DFT results

Crystal, Case, Theory, Hirshfeld spin population on the allyl ligand, Hirshfeld spin population on the Cl atom, Lowest spin population on any one carbonyl ligand from Hirshfeld analysis, Highest Hirshfeld spin population among the CO ligands
gaseous Ru(allyl)Cl(CO)2⁺, "doublet, cation of: (allyl)dicarbonylchlororuthenium", ωB97X-D3(BJ), 0.11, 0.29, -0.01, 0.06